DFT results

| compound | system | theory | remark | unsigned vacuum potential jump ΔV_vac between opposite faces [eV] | change in ionization potential relative to the bare film (from the bulk VBM, averaged over both surfaces) [eV] |
|---|---|---|---|---|---|
| polar o-phase (Pca21) HfO2 (100) film with 6 layers of metal ions and vacuum on both sides | polar axis c, with 2 × (O replaced by NH) on each face per 25 Å² cell | HSE06 on r2SCAN+rVV10 geometries | not checked against measurements; sensitive to the arrangement of H | 0.00 | -2.23 |